amorphous SiO2 with 4.1 OH per nm², reaction O-H* + Ru(EtCp)(NC4H4) → O-Ru(EtCp)* + pyrrole (Ru(EtCp)(NC4H4) = (ethylcyclopentadienyl)(pyrrolyl)ruthenium) at a full inhibitor layer of acetic acid (bound by AcOH + OH* → C2H3O2* + H2O; 3.4 per nm²), less one molecule per cell,, 1.45 nm² cell, gas at 10 Pa by transition-state theory on r2SCAN+rVV10 (remark: not checked against measurements; one patch of a glass that a learned potential made; the slab has a lower form; with estimated vibrations) => Arrhenius E_a of the reaction from the adsorbed state at 250 °C 1.36 eV, log10 of the first-order pre-exponential factor for reaction of the adsorbed species in s⁻¹ at 250 °C 12.1, log k (base 10, k in s⁻¹) for the surface reaction from the adsorbed state at 250 °C -1.0, log10(k_rev/s⁻¹) at 250 °C 10.0, E_a,des of the gaseous product at 250 °C (Arrhenius) 0.52 eV, log10 of the pre-exponential of the product desorption step in s⁻¹ at 250 °C 17.7